compound & symmetry & system & method & result \\
\hline
Co3NiGe4 & C2/m & - & r2SCAN & E$_{form}$ -0.10 eV atom⁻¹ \\
Ag$_3$TlGa$_2$Te$_6$ (silver thallium gallium telluride) & I$\bar{4}$ & - & PET-OMAD-S (machine-learned potential) & G$_{Hill}$ 15.43 GPa; VRH-averaged elastic modulus E 41.52 GPa; C$_{11}$ 58.22 GPa; C$_{12}$ 38.10 GPa; C$_{13}$ 38.64 GPa; C$_{33}$ 55.10 GPa \\
La-Pt-Au compound LaPtAu$_2$ & C2/c & +2.4% strain along [100], no Poisson relaxation & r2SCAN & near-Fermi-level density of states (DOS, window half-width ≈ 0.2 eV) 0.373 states/eV per atom; E$_{strained}$ − E$_{unstrained}$ 5.105 meV/atom; σ$_{uniaxial}$ (tensile > 0) 3.106 GPa \\
HfIn$_2$Br$_2$I$_4$ & C2/m & under biaxial strain of +3% in the (100) plane & r2SCAN & E$_{strained}$ − E$_{unstrained}$ 4.063 meV/atom; average in-plane stress (tensile positive) 0.503 GPa \\